First-principles data

Formula; Case; Method; Remark; Closest F-Ta separation at the solute atom [Å]; q_Bader of the F solute [e]; Voronoi polyhedral volume of the F solute atom [Å³]
F at the coincidence interface of Ru(0001) with bcc Ta(110); most stable site, one solute atom per 0.76 nm², matched at 6:5 surface cells, rotated by 19.5°, Ta strained by 0.2% and -1.8%; DFT-r2SCAN; an idealized interface, with no sites tried inside the Ta; 2.06; -0.87; 12.1